Computed values

TaNbO4 (space group I41), neutral O vacancy (site 2 of 4), 24-atom cell
functional: hybrid DFT (HSE06)
calculated widest DOS gap near the Fermi level E_F: 0.882 eV
calculated HOMO-LUMO gap: 0.882 eV

TaSn2S4Se2 (space group C2/m, #12), neutral selenium interstitial, calculated in a cell of 27 atoms
functional: OFR2
electronic DOS in a window of about ±0.4 eV centered on the Fermi energy: 0.262 states/eV per atom

Cu11In9 (space group P2/m, #10), lead dopant on an indium site (site 1 of 5), substitution level 1/18
functional: DFT (r2SCAN)
remark: doubtful
substitution energy E_sub: 0.87 eV

Sc3Pt2Al (space group Immm, #71)
functional: DFT-PBEsol
heat of formation: -1.00 eV atom⁻¹

Y4Au5In (space group P4/mmm, #123), (110)-oriented surface, 5.0 Å thick layer
functional: DFT (r2SCAN)
E_vac − E_F: 3.42 eV

IrNiSi (space group P4/nmm, #129), (100)-oriented surface, 12.2 Å thick layer
functional: DFT (r2SCAN)
E_vac − E_F: 5.18 eV

Y4Rh2Au, film with its surfaces parallel to the (10-11) planes, with a thickness of about 12 Å, orientation given in the ordered crystal's own axes
functional: hybrid DFT (HSE06)
E_vac − E_F: 2.91 eV

Nb6VPt (space group I4/mmm, #139)
functional: optB88-vdW
electronic DOS in a window of about ±0.2 eV centered on the Fermi energy: 0.928 states/eV per atom

BaAgSi, film with its surfaces parallel to the (11-20) planes, about 11 Å thick, orientation given in the ordered crystal's axes, with copper in place of the outermost silver
functional: hybrid DFT (HSE06)
electronic DOS in a window of about ±0.2 eV centered on the Fermi energy: 0.601 states/eV per atom

ZnCdHg4S2Se4 (space group Cm, #8)
functional: Stillinger-Weber (force field)
polycrystalline transverse sound velocity: 1.835 km/s
Debye temperature from elastic constants: 206.3 K

Sr2MgIr4Sb3 (space group C222, #21), platinum dopant on an iridium site (site 1 of 3), substitution level 1/12
functional: optB88-vdW
electronic DOS in a window of about ±0.4 eV centered on the Fermi energy: 0.553 states/eV per atom

Y2Pt10AlGa3 (space group Amm2)
functional: DFT-PBEsol
electronic DOS in a window of about ±0.4 eV centered on the Fermi energy: 0.248 states/eV per atom
alloy formation enthalpy from the I4/mmm parent compounds YPt5Al2 and YPt5Ga2: -0.005 meV atom⁻¹